- wurtzite GaN (P63mc), Ca on Ga's site next to Cd on Ga's site, charge -1, spin 1/2, about Cs symmetry, nucleus: N with 4 Ga at 1.93 to 1.96 Å, 2.91 Å from the atom with the most spin, mean of 2 alike: HSE06 hybrid DFT net p spin on the atom (in its PAW sphere) 0.028 electrons
- single gallium adatom supported on monolayer ZrS2 in the 1T phase: HSE06//r2SCAN+rVV10 (remark: the same calculation in r2SCAN+rVV10 missed its lab check on barriers; the program warned about an electronic state; may depend on the cell and k-mesh) hopping diffusion barrier in the easiest direction 0.127 eV
- near-interfacial V_O defect with one S atom added, a-SiO2 on a-InGaZnO4, 6.4 Å deep in a-InGaZnO4, measured from interface 1: HISS (remark: one site in one model; a metastable level in HSE06; includes a wider rearrangement of the stack; an unsure charge correction; the same calculation in HSE06 missed its lab check) transition level above valence band of amorphous InGaZnO4 (+3/+2) 1.37 eV
- zinc-blende CdTe (F-43m), Cl on Te's site next to interstitial H, charge 0, Cs symmetry, local vibrational mode: the 4th highest of 4: r2SCAN meta-GGA isotope shift of the harmonic wavenumber (³⁷Cl in place of ³⁵Cl at the defect's Cl) -4.6 cm-1
- the reaction Al(CH3)ClI* → AlClI* + CH3* on Al-terminated D023-ZrAl3(110): r2SCAN+rVV10//rev-vdW-DF2 (remark: the same calculation in rev-vdW-DF2 missed its lab check; the top lies below the separated reactants or products) activation barrier from the adsorbed reactant 0.23 eV, energy of the transition state relative to the gas-phase reactant -1.89 eV
- perovskite (BaZrO3)_8 containing 1 substitutional Zn at Ba positions, zero stress, P1, pseudocubic a ≤ b ≤ c: DFT (PBEsol) (remark: the same calculation in PBEsol on the r2SCAN+rVV10 structure missed its lab check) optical permittivity along a 4.95, optical permittivity along b 4.86, optical permittivity along c 4.90
- amorphous In-Zn-O with In:Zn = 1:5, Zn atom (bonded to 4 O; 3.56 Å from the defect) at an O vacancy holding two H (charge 0; as two H on metals; the missing O was bonded to 4 Zn; nearest metals Zn at 1.9 Å, Zn at 1.9 Å, Zn at 2.3 Å, Zn at 2.4 Å and Zn at 3.1 Å): r2SCAN meta-GGA (remark: not checked against measurements; a learned potential made the glass; with the core hole its sign may differ) initial-state Zn 1s binding-energy shift (relative to its element's mean in the defect-free film) 0.00 eV, initial-state Zn 1s binding-energy shift (relative to the same atom without the defect) -0.08 eV
- NbC (Fm-3m), interstitial Ti: r2SCAN meta-GGA Bader charge of Ti 1.23 e, magnetic moment of Ti 0 μB, relaxation volume 22.0 Å³, shortest Ti-C distance 1.98 Å, shortest Ti-Nb distance 2.39 Å
- OH-terminated m-HfO2(-111) (terminal OH: 2.3 nm⁻², bridging OH: 2.3 nm⁻²), adsorbed product of the step O-Ta(NMe2)4* + H2O → O-Ta(NMe2)3(OH)* + HNMe2 (earlier: Ta(NMe2)5 binds at O-H and loses NMe2 as HNMe2), at a coverage of 0.76/nm²: r2SCAN on r2SCAN+rVV10 geometries (remark: the product may have lower forms) shift of the vacuum level by the adsorbate (relative to the adsorbate-free surface) -0.77 eV
- β-Ga2O3 (C2/m), F on O's site next to a vacancy of Ga, on the Ga site with 4 O neighbours at a mean 1.84 Å and the O site with 3 Ga neighbours at a mean 1.91 Å, net spin 1 μB at charge -1 and 0 μB at charge -2, in a metastable form at charge -1: HISS (remark: the host also self-traps holes; such values missed their lab check) vertical emission energy if radiative (hole capture at charge -2) 0.74 eV, vertical photoionization energy (hole release from charge -1) 3.70 eV
- H elimination from the amidinate complex Rh(Me-amd)(CO)2* to Rh(CH3NC(CH3)NCH2)(CO)2* + H* on the CH3-covered (6.4 per nm²) (111) face of rhodium, 1.57 nm² cell, Me-amd: N,N'-dimethylacetamidinate: harmonic transition-state theory on r2SCAN+rVV10//rev-vdW-DF2 (remark: the same calculation in rev-vdW-DF2 missed its lab check on clean surfaces' barriers; any barrier to entering the layer is left out; the slab's lower magnetic state isn't used; may be too fast, as any rise to the separated fragments isn't counted) log10 of the reaction probability per collision from the gas (300 °C, if the layer doesn't block it) 0.0
- titanium (P6_3/mmc), vacancy-mediated migration of hafnium, Ti-site substitutional–vacancy pair, vacancy also on the Ti site: RPBE on r2SCAN geometries (remark: not checked against measurements; a structure wasn't relaxed in its final electronic state) migration barrier (within the (001) plane) 0.55 eV, upper bound on the migration barrier (in all three dimensions) 0.59 eV, top of the highest hop in which the guest moves (above the lowest guest-vacancy pair) 0.39 eV, solute-vacancy binding energy (positive if they attract) 0.09 eV
- the aqueous cleavage of the Si-Si bond of SiF3-Si(SiH3)(GeH3)2 (a cluster model of SiGe) by OH⁻, 3 further explicit waters, etchant at 1 mol/L, associative path: LC-ωPBE-D3(BJ)/SMD//B3LYP-D4 (remark: this method missed its lab check) Gibbs energy barrier at 25 °C (largest rise from the reactants or any minimum reached first) 65.5 kJ/mol, log10 of the Eyring rate per bond in s⁻¹ (25 °C, 1 mol/L of etchant) 1.3
- non-crystalline Hf2Si2O5N2, reaction Si-O + HBr → Si-Br + H-O of one molecule with one Si-O bond, one typical site, d(Si–O) = 1.59 Å, ∠Si–O–Hf = 129°, attacked Si coordination 4 O, leaving O coordination 1 Si + 1 Hf: PBE0-D3(BJ) on r2SCAN+rVV10 geometries (remark: a learned potential made the glass) calculated gap of the cell at Γ (before the molecule comes) 5.32 eV
- two-HF cleavage of the Si–C bond of SiF3–CH2SiH3 in aqueous solution, a cluster model of either SiC or SiCO, 3 additional explicit water molecules, 1 M preassociated etchant, associative pathway: ωB97M-V/SMD//B3LYP-D4 (remark: this method missed its lab check) gas-phase electronic part of the Gibbs energy barrier at 25 °C 109.2 kJ/mol, continuum solvation part of the Gibbs energy barrier at 25 °C -31.5 kJ/mol, zero-point part of the Gibbs energy barrier at 25 °C 5.0 kJ/mol, thermal enthalpy part of the Gibbs energy barrier at 25 °C -1.1 kJ/mol, entropic (-TΔS) part of the Gibbs energy barrier at 25 °C 58.3 kJ/mol
- amorphous SiO2 with 4.1 OH per nm², band of the bend of OH bonded to Si (the highest in wavenumber of 3 such; one mode per cell) at the reacting site before the step O-H* + SiMe3(OEt) → O-SiMe2(OEt)* + CH4, 1.5 nm² cell: DFT (PBEsol) (remark: such values missed their lab check in r2SCAN+rVV10; one small patch, and a learned potential made the glass) harmonic wavenumber 1176 cm-1